Simulation summary

* Y5BTe4 (I4): HSE theoretical electronic band gap 0.00 eV
* CoRhIr$_2$ intermetallic (#8): HSE theoretical electronic band gap 0.00 eV